Simulation summary

Formula	System	Functional	Remark	Result
clean Cu(111)	reaction HfCp(NMe2)3 → Hf(C5H5)(NMe2)2* + NMe2* (HfCp(NMe2)3 = (cyclopentadienyl)tris(dimethylamido)hafnium) at a full inhibitor layer of HCOOH (bound by HCOOH → CHO2* + ½ H2; 6.7 per nm²), A = 1.48 nm², P = 10 Pa	transition-state theory on optB88-vdW//r2SCAN+rVV10	not checked against measurements; a lower path may exist; a surface atom is drawn up, over an unknown barrier; from a constrained structure, not a true saddle; the final products' energy is unknown; the inhibitors move aside, over an unknown barrier; with estimated vibrations	log10 of the net rate per site in s⁻¹ at 150 °C, for this reaction in the absence of competing ones -15.1; log10 of the net rate per site in s⁻¹ at 250 °C, for this reaction in the absence of competing ones -13.3; log10 of the net rate per site in s⁻¹ at 350 °C, for this reaction in the absence of competing ones -12.0
gas-phase reaction GeCl3(acac) → GeCl3 + acac	acac: acetylacetonato	r2SCAN-D4//PBE0-D3(BJ)	not checked against measurements	enthalpy of bond dissociation at 298 K 276.3 kJ/mol
gaseous tris(N,N'-diisopropylformamidinato)yttrium (Y(iPr-fmd)3)	Y atom (bonded to 6 N and 3 C), isolated molecule	r2SCAN+rVV10	-	yttrium–nitrogen bond length 2.36 Å; yttrium–carbon bond length 2.73 Å
Sr-doped polar orthorhombic HfO2 (Pca2₁) with Sr on 3.12% of cation sites and charge-compensating vacancies on 1.56% of O sites	one Hf31SrO63 quasi-random supercell as a single-domain (001) film, equibiaxial strain of 0%, Voigt axes set with 1 on the long axis and 3 on the polarization vector counted from the fluorite structure	r²SCAN	not checked against measurements	elastic stiffness constant C44 93 GPa; elastic stiffness constant C55 84 GPa; elastic stiffness constant C66 122 GPa
gas-phase ion-pair formation e⁻ + BCl2(NMe3) → BCl(NMe3)⁺ + Cl⁻ + e⁻	-	B2GP-PLYP-D3(BJ)//ωB97X-D3(BJ)	not checked against measurements	thermodynamic energy threshold E_thr at 0 K 6.74 eV
In-Ga-Zn oxide (amorphous, 1:1:2 metal atomic ratio)	Ga atom (bonded to 5 O; 3.74 Å from the defect) at interstitial H (charge -1; as H on metal; nearest metals Zn at 1.5 Å, In at 2.0 Å, In at 3.3 Å, Zn at 3.6 Å and In at 3.7 Å)	HSE06 on r2SCAN geometries	such values missed their lab check; a learned potential made the glass; usually not the lowest form at this charge; includes a lasting rearrangement of the glass	⁷¹Ga QCC (C_Q) -21.8 MHz
amorphous In-Ga oxide (In:Ga = 1:2)	Ga atom (bonded to 4 O; 3.85 Å from the defect) at interstitial H (charge -1; as H on metal; nearest metals In at 1.8 Å, Ga at 1.9 Å, Ga at 3.2 Å, In at 3.3 Å and Ga at 3.7 Å)	r²SCAN	such values missed their lab check; a learned potential made the glass; usually not the lowest form at this charge	⁷¹Ga QCC (C_Q) -15.2 MHz; η_Q 0.35
methyl-functionalized amorphous SiO2 (model of SiOCH) with 2.8 Si-CH3/nm² and 1.4 OH/nm²	(ethylcyclopentadienyl)(pyrrolyl)ruthenium adsorbed, 1.45 nm² supercell	transition-state theory on r2SCAN+rVV10	not checked against measurements; one patch of a glass that a learned potential made; the slab may have a lower form	Arrhenius activation energy E_a,des for desorption of the intact molecule, T = 250 °C 0.96 eV; log10 of the prefactor of molecular desorption in s⁻¹ at 250 °C 18.4; log10 of the rate coefficient for molecular desorption in s⁻¹ at 150 °C 7.0; log10 of the rate coefficient for molecular desorption in s⁻¹ at 250 °C 9.2; log10 of the rate coefficient for molecular desorption in s⁻¹ at 350 °C 10.6; log10 of the rate coefficient for molecular desorption in s⁻¹ at 450 °C 11.7
Ca/Zr co-doped rocksalt GaN with 8.33% Ca and 8.33% Zr on the cation sites	zero external stress, random alloy modelled by one Ga40Ca4Zr4N48 SQS	r2SCAN+rVV10	-	volume/cation 21.03 Å3
HfO2/GaN(0001) stack	Ga atom (bonded to 4 N at 1.94 to 1.95 Å; 6.1 Å into the GaN from the interface at the Ga face (0001) of GaN) in a stack	HSE06 ΔSCF	atoms' shifts narrowly missed their lab check; one small model of the interface	Ga 2p chemical shift from the average binding energy in the bulk-like region of the GaN 0.00 eV
Ru(0001) with adsorbed Al(CH3)2Cl	-	optB88-vdW//rev-vdW-DF2	the same calculation in rev-vdW-DF2 missed its lab check; some starts fell apart, so it may be short-lived	E_ad (negative = bound) -1.78 eV; formation energy (reference phases: Al(s), CH4(g), HCl(g), H2(g)) -1.85 eV
Pca2₁ HfO2 with 6.25% Ce on the cation sites	(111) film, ε_xx = ε_yy = +3%, single SQS cell (Hf30Ce2O64), lowest unconstrained switching pathway found, 32 f.u. switched	r2SCAN+rVV10	not checked against measurements	switching barrier E_b 23.1 meV per formula unit
S substituting for one Ti atom at a depth of 4.0 Å in Al-terminated Al3Ti(110)	structural relaxation displaces sulfur from the site	rev-vdW-DF2	-	S height above the topmost atoms of the clean surface -2.84 Å; deviation of the sulfur atom from the regular lattice position 1.35 Å; nearest S–Al separation 2.40 Å; nearest S–Ti separation 2.54 Å; S Bader charge -1.71 e; largest host-lattice atomic displacement u_max 0.65 Å
Si vacancy near the SiO2-covered polar faces of 4H-SiC	0.7 Å into the 4H-SiC from interface 1, the Si face, (0001), of 4H-SiC against SiO2, at a site bonded to 3 C + 1 O	HISS	one site in one model; includes a wider rearrangement of the stack; its rebonding leaves an atom further out short of a bond; not converged with the cell's size; a broken-symmetry spin state; the same calculation in HSE06 missed its lab check	effective U for charge state -2 0.62 eV
tetragonal trinickel phosphide	-	optB88-vdW//rev-vdW-DF2	not checked against measurements	ΔH_f(298 K) from Ni(s) and P(s, black), harmonic approximation -0.395 eV per atom
A15 AlV3	-	optB88-vdW//rev-vdW-DF2	has imaginary modes; only collinear orders in a small cell were searched	net moment m per formula unit 0.81 μB; largest atomic magnetic moment 0.25 μB
W(110) with adsorbed WOI2	-	r2SCAN+rVV10//rev-vdW-DF2	the same calculation in rev-vdW-DF2 missed its lab check; some starts fell apart, so it may be short-lived	E_ad (negative = bound) -6.45 eV; formation energy (reference phases: W(s), HI(g), H2O(g), H2(g)) -4.98 eV
Ir(111) with adsorbed CH3C(O)O	-	RPBE//rev-vdW-DF2	the same calculation in rev-vdW-DF2 missed its lab check	energy of formation from CH4(g), H2O(g) and H2(g) 2.50 eV
Si(100)-(2×1), with one H on each dimer atom	etch step (*Si)SiF3 + HF(g) + NH3(g) → *SiH + NH3(g) + SiF4(g) (HF breaking the last Si-Si back bond, with NH3 as the proton's relay; once the site has reacted with 2 HF), 1.18 nm² cell	transition-state theory on ωB97M-V//r2SCAN+rVV10 with a CCSD(T) cluster correction	r2SCAN+rVV10 missed its lab check on barriers; a higher saddle may lie on the way	log10 of the rate constant (s⁻¹) from an intermediate at 25 °C 3.2; log10 of the rate constant (s⁻¹) from an intermediate at 250 °C 7.6; log10 of the rate constant (s⁻¹) from an intermediate at 600 °C 9.9
reaction MoO2Br2(g) + 2/3 NH3(g) → Mo(s) + 1/3 N2(g) + O2(g) + 2 HBr(g)	-	optB88-vdW//rev-vdW-DF2	this method missed its lab check, putting depositions too far uphill	reaction energy without zero-point or thermal corrections 6.26 eV; Gibbs reaction energy at 200 °C, all gases at 1 bar each 5.00 eV; Gibbs reaction energy at 300 °C, all gases at 1 bar each 4.79 eV; Gibbs reaction energy at 400 °C, all gases at 1 bar each 4.58 eV
β-ZrF4(100) with one added ZrF4 unit	reaction Zr(OCH3)* + 3 F* → ZrF3(OCH3)(g) at the added Zr atom (originally bonded to 6 F), 1.54 nm² cell	ωB97M-V//r2SCAN+rVV10	not checked against measurements; a state may be metastable	desorption energy (E_des) of the etch product 2.37 eV
gaseous Ru(CO)2(PH3)	name: dicarbonyl(phosphine)ruthenium	binary-encounter-Bethe (BEB) theory on Hartree-Fock orbitals with an ωB97M-V threshold	not checked against measurements; Hartree-Fock's electronic state may differ from DFT's	total electron impact ionisation cross-section at 50 eV 15.2 Å²; total electron impact ionisation cross-section at 70 eV 16.1 Å²; total electron impact ionisation cross-section at 100 eV 15.9 Å²; total electron impact ionisation cross-section at 200 eV 12.9 Å²; total electron impact ionisation cross-section at 500 eV 7.78 Å²; total electron impact ionisation cross-section at 1000 eV 4.76 Å²
bare bixbyite In2O3(111)	reaction InCl3(CH3CN)* + 3 H* (on O) → In vacancy holding 3 H + InCl3(CH3CN)(g) at a top In atom (originally bonded to 5 O), 1.78 nm² cell	r2SCAN+rVV10	not checked against measurements; a state may be metastable; the last uptake includes an O atom's return to its site	desorption energy (E_des) of the etch product 2.95 eV
the gas-phase dissociative electron attachment e⁻ + (CH2SiH2)3 → C3H11Si3⁻ (SMILES [CH]1[SiH2]C[SiH2]C[SiH2]1) + H	parent molecule: 1,3,5-trisilacyclohexane	ωB97M-V//ωB97X-D3(BJ)	not checked against measurements	thermodynamic energy threshold E_thr at 0 K 2.32 eV